First-principles data

According to DD-PBE0 on HSE06 geometries, the Liᵢ-Li_Ga complex in GaN (charge 0, spin 1/2, about Cs symmetry, nucleus: N with 3 Ga at 1.94 to 1.97 Å and 1 Li at 1.96 Å, with the most spin) has an isotropic part of the nitrogen-14 hyperfine tensor of 23.0 MHz, a ¹⁴N dipolar HFCC A_dip (A∥ = A_iso + 2A_dip) of 33.3 MHz, a ¹⁴N nuclear quadrupole coupling constant of 3.74 MHz and a site spin magnetisation (Voronoi-cell integration) of 0.698 electrons.

At the HSE06 level, the Hᵢ-Mg_Al complex in AlN (charge -1, spin 1/2, about Cs symmetry, nucleus: N with 4 Al at 1.87 to 1.92 Å and 1 H at 2.14 Å, 2.14 Å from the atom with the most spin) (remark: this charge is never the stable one) shows an isotropic part of the nitrogen-14 hyperfine tensor of 11.1 MHz, a ¹⁴N dipolar HFCC A_dip (A∥ = A_iso + 2A_dip) of 2.89 MHz, a ¹⁴N nuclear quadrupole coupling constant of -0.13 MHz, an EFG asymmetry parameter η of 0.70, a site spin magnetisation (Voronoi-cell integration) of 0.051 electrons and a s contribution to the site's PAW-sphere spin magnetisation of 0.004 electrons.

At the DD-PBE0 on HSE06 geometries level, the Va_N-S_N complex in BN (space group F-43m) (charge +1, spin 1/2, about Cs symmetry, nucleus: N with 4 B at 1.55 to 1.58 Å, 3.14 Å from the atom with the most spin, mean of 2 alike) (remark: a lower, rearranged state exists) shows an isotropic part of the nitrogen-14 hyperfine tensor of 11.0 MHz, a ¹⁴N dipolar HFCC A_dip (A∥ = A_iso + 2A_dip) of 0.98 MHz and a site spin magnetisation (Voronoi-cell integration) of 0.016 electrons.